First-principles data

a free-standing (01-12) film of 8 cation layers cut from α (corundum, R-3c) Al2O3, indexed on a 4.8 × 4.8 × 13.0 Å cell, with 1 × (3 O replaced by 2 N) on each face per 24 Å² cell
functional: r2SCAN+rVV10
remark: not checked against measurements
mean cation–N bond length for 4-coordinate N at the surface: 1.95 Å
mean Bader charge qB of μ_4-N at the surface: -2.34 e
mean cation–O bond length for 2-coordinate O at the surface: 1.78 Å
mean Bader charge qB of μ_2-O at the surface: -1.64 e
mean cation–O bond length for 4-coordinate O at the surface: 1.86 Å
mean Bader charge qB of μ_4-O at the surface: -1.72 e